According to r2SCAN meta-GGA, Co3NiTe8 (No. 164) has an exothermicity of reaction with solid S of 0.59 eV per S atom and a first-step sulfur uptake by weight of starting material of 6.8 %.

At the r2SCAN meta-GGA level, Rh6SbTe15 (R3) shows an exothermicity of reaction with solid S of 0.24 eV per S atom and a first-step sulfur uptake by weight of starting material of 1.6 %.

According to r2SCAN meta-GGA, Ni2Si (No. 62) has an exothermicity of reaction with solid S of 0.68 eV per S atom and a first-step sulfur uptake by weight of starting material of 88.2 %.

According to r2SCAN meta-GGA, ordered CoGe0.5Si0.5 (No. 4) (remark: the crystal is unstable) has an exothermicity of reaction with solid S of 1.14 eV per S atom.

According to r2SCAN meta-GGA, FePt2Cu (I4/mmm) has an exothermicity of reaction with solid S of 0.76 eV per S atom and a first-step sulfur uptake by weight of starting material of 25.2 %.

According to r2SCAN meta-GGA, PdNiB (No. 31) (remark: the crystal is unstable) has an exothermicity of reaction with solid S of 0.80 eV per S atom.

At the r2SCAN+rVV10 level, 1T-NiTe2 (P-3m1) shows an exothermicity of reaction with solid S of 0.33 eV per S atom.

According to r2SCAN meta-GGA, nickeline (NiAs) has an exothermicity of reaction with solid S of 0.64 eV per S atom and a first-step sulfur uptake by weight of starting material of 12.0 %.